First-principles data

| formula | space group | functional | theoretical band gap Eg [eV] |
|---|---|---|---|
| ScAl2CON | No. 166 | HSE06 | 1.1 |
| NiTeO3·H2O | No. 36 | r2SCAN+U | 3.8 |
| (H3O)GeF5 | No. 4 | HSE06 | 7.9 |
| Ag4SiO4 | P42/n | DD-r2SCANH with spin-orbit coupling | 2.3 |
| V2Br5Cl | No. 43 | r2SCAN+U+rVV10 | 1.2 |
| Ag2PdBr6 | No. 87 | HSEsol | 1.0 |
| Mn2Ni2GeAs | No. 115 | PBE | 0.0 |
| Lu2SbO3Br3 | No. 12 | DD-r2SCANH with spin-orbit coupling | 3.5 |